Simulation summary

ZnNi4Y2As3 (space group P-4m2), neutral missing Y atom, supercell of 30 atoms | r2SCAN+rVV10 | D(E) averaged from about 0.4 eV below to about 0.4 eV above E_F 0.564 states/eV per atom